Simulation summary

hydroxylated (101) face of α-cristobalite SiO₂ with 4.9 OH nm⁻² present as single silanols, band of the Si-O stretch of OH bonded to Hf and Si (one mode per cell) at the reacting site before the step O-HfCl3* + H → O-HfCl2* + HCl (earlier: HfCl4 binds at O-H and loses Cl as HCl), 1.6 nm² cell / rev-vdW-DF2 (remark: such values missed their lab check in r2SCAN+rVV10; less sure, as it couples to atoms that were held) / harmonic wavenumber 799 cm-1
the reaction Co(CH2CHCH2)(CO)3* → Co(CH2CHCH)(CO)3* + H* on Co/Si-terminated CoSi(100) precovered with 14.1 Si per nm², 1.56 nm² cell / rev-vdW-DF2 (remark: the surface itself rearranges) / zero-point energy contribution to the forward activation barrier -0.17 eV
magnesium oxide (MgO) (space group Fm3̄m), nitrogen incorporated on the oxygen sublattice complexed with nitrogen incorporated on the oxygen sublattice, charge -1, spin 1/2, about D2h symmetry, nucleus: N with 6 Mg at 2.09 to 2.12 Å, part of the defect and with the most spin, mean of 2 alike / DD-PBE0 on HSE06 geometries / a_iso(¹⁴N) 18.0 MHz / axial part b of the ¹⁴N hyperfine interaction (A∥ = a_iso + 2b) 22.0 MHz / ¹⁴N NQCC 3.96 MHz / net spin within the atom's Voronoi cell 0.456 electrons
F⁻ attack with NH₄⁺ on the Ge-Ge bond of GeH₂(OH)-GeH₃ in aqueous solution (germanium cluster model), 3 further explicit waters, etchant at 1 mol/L, its parts already together, associative path / PBE0-D3(BJ)/SMD//B3LYP-D4 (remark: this method missed its lab check; ωB97M-V's barriers for Ge and SiGe are far above those from measured etch rates) / Gibbs free energy barrier at 25 °C (largest rise from the reactants or any preceding minimum) 120.0 kJ mol⁻¹ / base-10 logarithm of the per-bond Eyring rate in s⁻¹ at 25 °C and a pre-associated etchant concentration of 1 mol L⁻¹ -8.2
amorphous-phase MgSiO₃, reaction Si-O + HCl → Si-Cl + H-O of one molecule with one Si-O bond, at one 1.6 Å bond picked as typical, with the attacked Si bonded to 4 O, and the leaving O to 1 Si and 2 Mg at angles of 103° and 137° to the bond / rev-vdW-DF2 on r2SCAN+rVV10 geometries (remark: the same calculation in r2SCAN+rVV10 missed its lab check on reaction energies; a learned potential made the glass; other bonds change too; the search is unsure in glasses with a metal; the molecule splits at another bond first; counted from a lower form of the glass) / product-state energy with the free molecule plus empty glass as the zero of energy (negative = more stable) 0.44 eV
ordered Mg₀.₇₅Cd₀.₂₅Te (space group P4̄3m), tungsten incorporated on the cadmium sublattice, an ordered alloy, with the pure elements as reservoirs / r2SCAN+rVV10 with HSE06 band edges (remark: not checked against measurements) / E_form (E_F at midgap) 4.61 eV / equilibrium charge state for a mid-gap Fermi level 1 e
amorphous InGaZnO4 (cooled at 3 K/ps), O atom (bonded to 2 In and 1 Ga; 3.80 Å from the defect) at an O vacancy (charge +2; the missing O was bonded to 1 Ga and 2 Zn; nearest metals Zn at 2.2 Å, Ga at 2.7 Å, Zn at 2.8 Å, Zn at 3.0 Å and Ga at 3.5 Å) / HSE06 on r2SCAN geometries (remark: such values missed their lab check; a learned potential made the glass; includes a lasting rearrangement of the glass) / ¹⁷O quadrupolar coupling constant C_Q 5.51 MHz
monoclinic hafnium oxide (space group P2₁/c), lutetium incorporated on the hafnium sublattice complexed with tungsten incorporated on the hafnium sublattice, charge -1, spin 1, about C1 symmetry, nucleus: Lu with 7 O at 2.15 to 2.35 Å, part of the defect, 3.3 Å from the atom with the most spin / PBEsol on HSE06 geometries / net spin within the atom's Voronoi cell 0.003 electrons
(001)-oriented monoclinic HfO₂ on amorphous SiO₂, O atom (bonded to 2 Hf at 1.95 to 1.97 Å with an angle of 112°; 4.5 Å from the defect's centre; 0.3 Å into the monoclinic HfO2 from the interface) at interstitial H (charge -1; 4.1 Å into the amorphous SiO2 from the interface) in a stack / HSE06 ΔSCF (remark: atoms' shifts narrowly missed their lab check; one small model of the interface) / O 1s core-level shift (CLS) referenced to the same atom in the defect-free cell -2.51 eV
SiO₂/Si(001) stack, Si dangling bond (backed by three Si, a model of the Pb1 centre) with added S (charge -1; at the interface; nearest its centre are S at 1.0 Å, Si at 1.0 Å and Si at 2.5 Å) in a stack / PBEsol on HSE06 geometries (remark: atoms' shifts narrowly missed their lab check; one small model of the interface) / defect-induced initial-state ΔE_B(O 1s) for one atom at a distance of 3.5 Å from the defect center -0.52 eV / initial-state ΔBE(O 1s) due to the defect (single atom, 3rd highest ΔBE of 3 site types 3.7 Å from defect center) -0.55 eV / defect-induced ΔE_B(O 1s) (initial state, one atom 3.7 Å from the defect center, 2nd highest of 3 distinct values there) -0.43 eV / defect-induced initial-state O 1s binding-energy shift for one atom 3.7 Å from the defect center (highest value among 3 site types at that distance) -0.35 eV / mean initial-state O 1s core-electron binding energy shift (ΔCEBE) induced by the defect on 2 atoms lying 3.8 Å from its centre -0.47 eV / defect-induced initial-state ΔE_B(O 1s) for one atom at a distance of 3.9 Å from the defect center -0.41 eV
wurtzite aluminum nitride (space group P6₃mc), gold incorporated on the aluminum sublattice, charge +1, spin 3/2, about C3v symmetry, nucleus: Al with 4 N at 1.87 to 1.89 Å, 3.17 Å from the atom with the most spin, mean of 6 alike / HSE06 (remark: the isotropic part lacks core polarization) / isotropic component of the aluminum-27 hyperfine interaction -3.72 MHz / b(²⁷Al) = (A_∥ − A_iso)/2 0.44 MHz
monoclinic zirconia, carbon incorporated on the oxygen sublattice complexed with chlorine incorporated on the oxygen sublattice, charge +3, on the O site with 3 Zr at 2.05 to 2.16 Å, atom: C with 2 O at 1.44 to 1.53 Å and 5 Zr at 2.44 to 2.83 Å, part of the defect / r2SCAN ΔSCF (remark: such values missed their lab check) / C 1s initial-state CLS vs. C_i (q = +4) -4.72 eV
bare TiN (100) substrate, Al atom (in C4H10Al; bonded to 2 C, and to N and Ti of the surface) of the adsorbed product of the step AlEt3 → AlEt2* + Et*, coverage 0.86 per nm² / r2SCAN on r2SCAN+rVV10 geometries (remark: the product may have lower forms) / ground-state Bader charge of Al 1.84 e / final-state Bader charge of Al, including the core-hole charge 1.43 e / ΔN_Bader of the adsorbate (core-hole state minus ground state, overestimates charge transfer) 1.08
dangling bond on a Ge atom bonded to three Ge, with added OH, near the interface of HfO₂ on Ge(001), 0.6 Å into the Ge from interface 2, the lower (001) face of Ge against HfO2 / HSE06 (remark: one site in one model; one charge is only metastable; a lower structure may be missing; the passivant also bonds to other atoms; the passivant doesn't stay bonded at the defect; the defect moves or rebonds away from this site; a nearby site is lower; a lower state of another sort isn't counted; its depth differs with its charge; this method missed its lab check) / (0/-2) charge transition level above the Ge VBM 1.05 eV
amorphous In-Ga-Zn oxide (In:Ga:Zn = 1:2:1), H atom (neighbours Ga at 1.58 Å (which has 3 O); nearest O at 2.45 and 2.64 Å) at an O vacancy with one H 2.0 Å away (charge 0; as H on metal; the missing O was bonded to 2 Ga and 1 Zn; the metals nearest to the vacant site are Ga at 1.6 Å, Zn at 2.1 Å, Ga at 2.3 Å, Ga at 3.1 Å and Zn at 3.1 Å) / LAK on r2SCAN geometries (remark: a learned potential made the glass; this form is never the stable one in HSE06) / s-projected atomic spin population (PAW sphere) 0.009 electrons
the reaction MoH2Cp2(g) + 2/3 H2(g) → Mo(s) + 10/3 CH3CCH(g) / r2SCAN+rVV10//rev-vdW-DF2 (remark: this method missed its lab check, putting depositions too far uphill) / ZPE-uncorrected reaction energy (electronic energies only) 4.52 eV / Δ_rG at 200 °C, p_i = 1 bar for every gas 2.71 eV / Δ_rG at 300 °C, p_i = 1 bar for every gas 2.32 eV / Δ_rG at 400 °C, p_i = 1 bar for every gas 1.94 eV